DFT results

- C in place of one Ti atom 2.2 Å below the Ti(0001) surface: rev-vdW-DF2 (remark: magnetic, but relaxed without spin; a whole plane shifted sideways, so it may depend on the slab's size; metastable, as a structure with a displaced host atom lies over 1 eV lower) h_C above the clean-surface top atomic plane -2.39 angstrom, C displacement from the ideal lattice site 0.54 angstrom, r(C–nearest Ti) 2.16 angstrom, Bader effective charge of C -1.87 e, greatest distance moved by a host atom 0.98 angstrom
- atomic carbon occupying a subsurface interstice of nickel/silicon-terminated NiSi(111), axes b < a < c, 1.3 C atoms/nm², most stable site up to 2.15 Å deep: rev-vdW-DF2 (remark: a host atom moved far off its site) h_C above the clean-surface top atomic plane -0.60 angstrom, r(C–nearest Si) 1.89 angstrom, r(C–nearest Ni) 2.01 angstrom, Bader effective charge of C -1.21 e
- C in place of one Ir atom 2.2 Å below the Ir(111) surface, C relaxes off the site: rev-vdW-DF2 h_C above the clean-surface top atomic plane -0.98 angstrom, C displacement from the ideal lattice site 1.98 angstrom, r(C–nearest Ir) 1.99 angstrom, Bader effective charge of C -0.48 e, greatest distance moved by a host atom 0.17 angstrom
- C in place of one Si atom 4.5 Å below the Si-terminated IrSi(011) surface, axes b < a < c: rev-vdW-DF2 h_C above the clean-surface top atomic plane -4.70 angstrom, C displacement from the ideal lattice site 0.46 angstrom, r(C–nearest Ir) 2.08 angstrom, Bader effective charge of C -0.47 e, greatest distance moved by a host atom 0.37 angstrom
- C in place of one Mo atom 3.0 Å below the Mo(100) surface, C relaxes off the site: rev-vdW-DF2 h_C above the clean-surface top atomic plane -4.24 angstrom, C displacement from the ideal lattice site 1.21 angstrom, r(C–nearest Mo) 2.14 angstrom, Bader effective charge of C -1.20 e, greatest distance moved by a host atom 0.19 angstrom
- transition state for diffusion of C into the Si-terminated tetragonal WSi2(112) surface, 1.2 C atoms/nm², between its most stable site up to 2.15 Å deep and that 2.15 to 4.3 Å deep: rev-vdW-DF2 (remark: the saddle leads to a state with a displaced host atom) h_C above the clean-surface top atomic plane -2.98 angstrom, r(C–nearest Si) 1.83 angstrom, r(C–nearest W) 2.26 angstrom, Bader effective charge of C -1.96 e
- C substituting for one Sc atom at a depth of 4.8 Å in Sc-terminated ScSi(010), axes c < a < b, C relaxes off the site: rev-vdW-DF2 (remark: run without spin, though it may be magnetic; metastable, as the impurity lies lower away from the site) h_C above the clean-surface top atomic plane -4.21 angstrom, C displacement from the ideal lattice site 2.02 angstrom, r(C–nearest Si) 2.00 angstrom, r(C–nearest Sc) 2.19 angstrom, Bader effective charge of C -1.94 e, greatest distance moved by a host atom 0.23 angstrom
- Rh(110) with subsurface interstitial C, 1.6 C atoms/nm², most stable site 2.15 to 4.3 Å deep: rev-vdW-DF2 h_C above the clean-surface top atomic plane -3.87 angstrom, r(C–nearest Rh) 1.99 angstrom, Bader effective charge of C -0.50 e